DFT results

O vacancy with added 2 F near the interface of amorphous SiO2 on amorphous InGaZnO4 (model 2), 1.3 Å deep in a-InGaZnO4, measured from interface 2 / HISS (remark: one site in one model; a lower structure may be missing; not checked against measurements) / binding energy (positive if bound) relative to 2 free F atoms (Fermi level at the VBM of amorphous InGaZnO4): 3.29 eV / binding energy (positive if bound) relative to 2 free F atoms (Fermi level at mid-gap of amorphous InGaZnO4): 6.84 eV
fcc Ir Σ11[1-10](77-1)/(-5-57) ATGB / RPBE (remark: not checked against measurements) / work of separation: 3.45 J/m²
hydroxylated (-111) surface of monoclinic HfO2 (2.3 terminal OH/nm², 2.3 bridging OH/nm², 2.3 H2O/nm²), C atom (in C2H3O2; bonded to 2 O and C) of reacted acetic acid (split into C2H3O2 (on Hf) and H (on O)), 0.76 nm⁻² coverage / r2SCAN on r2SCAN+rVV10 geometries (remark: other products may be lower) / Bader charge of C (ground state): 1.65 e
rutile TiO2 with 1 Ti replaced by Ga and 1 by V in a supercell of 8 formula units, lowest-energy arrangement identified, zero stress, space group P1, ideal rutile cell setting with a ≤ b / PBEsol (remark: the same calculation in PBEsol on the r2SCAN+rVV10 structure missed its lab check) / optical permittivity along a: 6.55 / optical permittivity along b: 6.65 / optical permittivity along c: 7.81
HCl adsorbed on the fluorinated m-ZrO2(-111) surface with a surface F density of 18.0 nm⁻², associative (non-dissociative) adsorption at 0.75 nm⁻² / r2SCAN+rVV10 (remark: the surface is metastable, as it has a lower form; a bond of the surface opens) / net Bader charge on the adsorbate: 0.05 e / vacuum level shift on adsorption: -0.02 eV
SiO2 in non-crystalline form, reaction Si-O + HCl → Si-Cl + H-O of one molecule with one Si-O bond, breaking one 1.63 Å bond, chosen for its low saddle-point energy, between an attacked Si with 4 O ligands and a leaving O linking 2 Si at an angle of 122° / rev-vdW-DF2 on r2SCAN+rVV10 geometries (remark: barely checked against measurements; a learned potential made the glass; probably about 0.2 eV too low, to judge by coupled cluster on molecules; the highest of 2 saddles) / transition-state energy (relative to the free gas and the empty glass): 0.71 eV / activation barrier (from the molecule's lowest state beside the bond): 1.16 eV
amorphous In-Zn oxide (In:Zn = 2:1), O atom (of a hydroxyl; neighbours In at 2.18 Å (which has 5 O), In at 2.30 Å (6 O), In at 2.63 Å (6 O); H at 0.978 Å; 0.98 Å from the defect) at interstitial H (charge +1; as a hydroxyl; nearest metals Zn at 2.7 Å, In at 2.7 Å, In at 2.9 Å, Zn at 3.0 Å and In at 3.2 Å) / r2SCAN (remark: such values missed their lab check; a learned potential made the glass) / quadrupole coupling C_Q of ¹⁷O: -5.54 MHz / field-gradient asymmetry η: 0.08
amorphous InGaZnO4, In atom (bonded to 6 O; 3.86 Å from the defect) at an O vacancy (charge 0; the missing O was bonded to 1 In and 3 Ga; nearest metals Ga at 1.8 Å, Ga at 2.3 Å, Ga at 2.3 Å, In at 2.4 Å and Ga at 3.6 Å) / r2SCAN (remark: not checked against measurements; a learned potential made the glass; it may ionize in a larger cell; with the core hole its sign may differ) / initial-state In 1s binding-energy shift (relative to its element's mean in the defect-free film): 0.47 eV / initial-state In 1s binding-energy shift (relative to the same atom without the defect): 0.08 eV
antiparallel bilayer of WSi2N4 on MoSi2N4 sliding from AbBcBbA BaAcAaB to AbBcBbA CbBaBbC stacking, atomic planes listed from the bottom, A/B/C for anions, layers strained to share one in-plane unit cell / LDA (remark: not checked against measurements; the LDA lacks long-range dispersion) / interlayer binding energy (in AbBcBbA BaAcAaB stacking): 12.22 meV/Å²
amorphous Si3N4 with 4.3×10¹⁴ cm⁻² NH2 and 4.3×10¹⁴ cm⁻² NH, tetrakis(dimethylamido)zirconium adsorbed, cell footprint 1.16 nm² / transition-state theory on rev-vdW-DF2//r2SCAN+rVV10 (remark: not checked against measurements; one patch of a glass that a learned potential made; the slab has a lower form) / Arrhenius activation energy of molecular desorption (250 °C): 0.89 eV / log10 of the rate constant of molecular desorption in s⁻¹ (150 °C): 10.3 / log10 of the rate constant of molecular desorption in s⁻¹ (250 °C): 12.3
amorphous In-Zn mixed oxide with a molar In-to-Zn ratio of 1:3, O atom (bonded to 2 In and 2 Zn; 3.47 Å from the defect) at an O vacancy (charge 0; the missing O was bonded to 2 In and 2 Zn; nearest metals Zn at 1.6 Å, Zn at 1.8 Å, In at 1.9 Å, In at 2.8 Å and Zn at 2.9 Å) / r2SCAN (remark: such values missed their lab check; a learned potential made the glass; the sign means little, as η is near 1) / quadrupole coupling C_Q of ¹⁷O: 2.03 MHz / field-gradient asymmetry η: 0.99
bare Cu(111), bis(ethylcyclopentadienyl)ruthenium adsorbed on a full inhibitor layer of diethyl sulfide (bound by Et2S → C4H9S* + ½ H2; 2.7 per nm²), 1.48 nm² cell / optB88-vdW//r2SCAN+rVV10 (remark: not checked against measurements) / molecular adsorption energy (negative if bound): -0.86 eV
Os2Al3 (space group I4/mmm), jump of one host Os atom into a neighboring Os vacancy, 3.03 Å jump with fractional vector 0, 0, 0.21 / r2SCAN (remark: not checked against measurements) / energy barrier: 2.44 eV
gaseous RhCl(CO) / ωB97M-V//ωB97X-D3(BJ) (remark: the singlet is spin-contaminated, so the true gap may be twice this) / energy of the singlet relative to the triplet: 21.3 kJ/mol
loss of SiH3 from cyclo[CH(SiH3)CHCHCHCH](a) to give Cp(a) + SiH3(a) on δ-phase Ni2Si (Ni-terminated (100) surface, cell edges b < a < c) / harmonic transition-state theory on optB88-vdW//rev-vdW-DF2 (remark: the same calculation in rev-vdW-DF2 missed its lab check on barriers; it probably has a faster way to split) / log10 of the forward rate constant in s⁻¹ (200 °C): 2.1 / log10 of the forward rate constant in s⁻¹ (300 °C): 4.2 / log10 of the forward rate constant in s⁻¹ (400 °C): 5.8 / log10 of the backward rate constant in s⁻¹ (300 °C, per site at unit coverages): 1.2 / log10 of the reaction probability per collision from the gas (300 °C): 0.0
single Ru adatom on Ru(0001) with the in-plane lattice compressed by 3% in both directions / PBEsol (remark: the same calculation in r2SCAN+rVV10 missed its lab check on metal adatoms; functionals disagree on its spin) / adsorption energy from the free atom (negative if bound): -5.990 eV
intermediate in the aqueous cleavage of the Si-Si bond of SiH(OH)2-SiH3 (a cluster model of silicon) by water, 3 further explicit waters, in pure water, direct path with no adduct; at this point: with the bond broken and a new group on the center / B3LYP-D4/C-PCM / Si-Si distance (bond to the leaving group): 3.960 Å
InN (space group P63mc), Zn on In's site at the I2 stacking fault on (0001), charge -1 / r2SCAN (remark: not checked against measurements) / segregation energy (on the site nearest the fault plane, negative if bound, from the side of the polar fault on which the guest's energy is lower): 0.086 eV / segregation energy (on the lowest site near the fault, negative if bound, from the side of the polar fault on which the guest's energy is lower): -0.002 eV
the gas-phase ion-pair formation e⁻ + ZrCl(NH2) → Zr(NH2)⁺ + Cl⁻ + e⁻ / ωB97M-V//ωB97X-D3(BJ) (remark: not checked against measurements; a ground state's spin is unsure) / thermochemical threshold energy at 0 K: 7.61 eV
CCCCC* → CCC* + C2* on Al/Rh-terminated RhAl(110) / optB88-vdW//rev-vdW-DF2 (remark: the same calculation in rev-vdW-DF2 missed its lab check) / activation barrier from the adsorbed reactant: 1.79 eV
a-Al2O3 slab with 7.2 surface OH per nm², (3-aminopropyl)triethoxysilane adsorbed, A = 1.11 nm², P = 10 Pa / transition-state theory on rev-vdW-DF2//r2SCAN+rVV10 (remark: not checked against measurements; crowded by its periodic images; one patch of a glass that a learned potential made; the slab has a lower form) / log10 of the equilibrium fractional coverage by the intact molecule, ignoring reactions (250 °C): 0.0
ScAu4 (space group I4/m, No. 87), at the r2SCAN equilibrium geometry / PBEsol + Boltzmann transport with a constant relaxation time (remark: the same calculation in r2SCAN missed its lab check on Hall coefficients for a constant mean free path; a component's sign depends on the scattering that is assumed) / ordinary weak-field Hall coefficient at 295 K (negative if electron-like) (field along a): 1.65 ×10⁻¹⁰ m³/C / ordinary weak-field Hall coefficient at 295 K (negative if electron-like) (field along c): -1.08 ×10⁻¹⁰ m³/C / ordinary weak-field Hall coefficient at 295 K (negative if electron-like) (averaged over directions): 0.737 ×10⁻¹⁰ m³/C
SiH4(a) → SiH3(a) + H(a) on the Mo(110) facet / harmonic transition-state theory on optB88-vdW//rev-vdW-DF2 (remark: the same calculation in rev-vdW-DF2 missed its lab check on barriers; it probably has a faster way to split; no saddle was found on the path) / log10 of the forward rate constant in s⁻¹ (200 °C): 13.0 / log10 of the forward rate constant in s⁻¹ (300 °C): 13.1 / log10 of the forward rate constant in s⁻¹ (400 °C): 13.1 / log10 of the backward rate constant in s⁻¹ (300 °C, per site at unit coverages): 9.5 / log10 of the reaction probability per collision from the gas (300 °C): 0.0
Mg/Ti co-substituted wurtzite GaN with cation-site fractions of 16.7% Mg and 16.7% Ti, fully relaxed Ga32Mg8Ti8N48 supercell, one special quasi-random structure / HSE06 (remark: not checked against measurements) / electromechanical coupling kt²: 3.5 %
I–Tl pair (neutral atoms, isolated), lowest-lying state found, central collision (b = 0), energy in the centre-of-mass frame / scalar-relativistic PBE0 (remark: not checked against measurements; lacks spin-orbit coupling, which matters here) / distance of closest approach (at 1 eV): 2.104 Å / distance of closest approach (at 3 eV): 2.018 Å / distance of closest approach (at 10 eV): 1.834 Å / distance of closest approach (at 30 eV): 1.594 Å / distance of closest approach (at 100 eV): 1.303 Å
process Si(NH2)2(NHSiH3)2 + H2O → NH3 + Si(OH)(NH2)(NHSiH3)2 in the aqueous phase, undissociated solutes at 1 mol L⁻¹ in pure water, no explicit solvent molecules / ωB97M-V/SMD//B3LYP-D4 (remark: checked against only a few measurements) / Gibbs energy of reaction at 25 °C: -49.8 kJ/mol / electronic energy of reaction: -38.3 kJ/mol
W (110), bare, HfCl4 adsorbed on a full inhibitor layer of benzaldehyde (bound by benzaldehyde → C7H5O* + ½ H2; 2.0 per nm²), less one molecule per cell,, cell footprint 1.48 nm² / transition-state theory on rev-vdW-DF2//r2SCAN+rVV10 (remark: not checked against measurements; with estimated vibrations) / Arrhenius activation energy of molecular desorption (250 °C): 2.57 eV / log10 of the rate constant of molecular desorption in s⁻¹ (150 °C): -12.3 / log10 of the rate constant of molecular desorption in s⁻¹ (250 °C): -6.4 / log10 of the rate constant of molecular desorption in s⁻¹ (350 °C): -2.5
clean Si(100)-p(2×2) surface with asymmetric dimers, surface Si atom (bonded to 3 Si, and to Mo of the adsorbate; 0.3 Å below the adsorbate-free surface's top heavy atom) beside the adsorbed product of the step MoO2Cl2 → MoO2Cl* + Cl*, 0.85 nm⁻² coverage / PBEsol ΔSCF on r2SCAN+rVV10 geometries (remark: its lab check passed, but had no case like this; the product may have lower forms; less sure, as electrons probably drifted into a level that the hole pulls down) / core-level Si 2p3/2 binding energy (from the vacuum level of the adsorbate-free surface, calibrated to one measured line): 104.44 eV / core-level Si 2p3/2 binding-energy shift (relative to the substrate's own line): 0.10 eV
amorphous oxide with a metal composition of In:Ga:Zn = 2:1:1, Zn atom (neighbours O at 1.93, 1.95, 2.01 and 2.17 Å; nearest metal In at 2.97 Å; 2.18 Å from the defect) at an O vacancy (charge +1; the missing O was bonded to 3 In and 1 Zn; nearest metals In at 2.1 Å, Zn at 2.2 Å, In at 2.3 Å, In at 2.5 Å and Ga at 3.3 Å) / HSE06 on r2SCAN geometries (remark: not checked against measurements; a learned potential made the glass; it may ionize in a larger cell; the isotropic part lacks core polarization; this form is never the stable one in HSE06) / isotropic ⁶⁷Zn hyperfine coupling: 36.8 MHz / principal ⁶⁷Zn hyperfine value (smallest in size): 35.2 MHz / principal ⁶⁷Zn hyperfine value (middle in size): 35.6 MHz / principal ⁶⁷Zn hyperfine value (largest in size): 39.6 MHz
Al-doped ZnO (P63mc, 6.25% of Zn sites substituted, 2.6×10²¹ cm⁻³), neutral dopants on a regular lattice, r2SCAN cell of the dopant-free crystal, SOC off / r2SCAN (remark: not checked against measurements) / shift of the valence band edge on doping (aligned at the host's cores): -0.042 eV / spectral weight kept by the valence band edge: 75 % / share of the valence band edge on Al: 0.1 % / shift of the conduction band edge on doping (aligned at the host's cores): -0.120 eV / spectral weight kept by the conduction band edge: 99 % / share of the conduction band edge on Al: 2.4 %
HZO (space group Pc, No. 7), F_O-H_i, polar orthorhombic phase, Hf and Zr in alternate (001) planes, charge +1, spin 1/2, on the O site with 1 Hf and 2 Zr at a mean 2.11 Å, about C1 symmetry, nucleus: Zr with 6 O at 2.10 to 2.40 Å and 1 F at 2.20 Å, with the most spin / DD-PBE0 on HSE06 geometries (remark: not checked against measurements; this charge is never the stable one) / quadrupole coupling eQVzz/h of ⁹¹Zr: 21.4 MHz
the reaction TaH(Cp)* → TaH* + (Cp)* on Si-terminated TaSi2(10-12) / optB88-vdW//rev-vdW-DF2 (remark: the same calculation in rev-vdW-DF2 missed its lab check) / activation barrier from the adsorbed reactant: 2.85 eV